DFT results

r²SCAN+rVV10 run on Y/Sb co-substituted rutile TiO2 (1 Y and 1 Sb per 16 f.u., each replacing one Ti), lowest arrangement found, stress-free, space group Cm, the ideal rutile cell's axes a ≤ b (remark: this method missed its lab check; the rutile cell can't hold a distortion that may lower it; functionals disagree on how polar it is; the cell is polar, so this may be a frozen ferroelectric's response; undoped rutile TiO2 comes out much too soft) finished: soft-mode frequency along a = 27 cm-1, soft-mode frequency along b = 27 cm-1, soft-mode frequency along c = 58 cm-1, soft-mode share of the ionic permittivity along a = 0.64, soft-mode share of the ionic permittivity along b = 0.64, soft-mode share of the ionic permittivity along c = 0.18